DFT results

Task: estimate the DFT-r2SCAN result for a (101)-oriented Cu2AlBS4 surface [I-4, no. 82].
Answer: surface energy γ 0.48 J/m²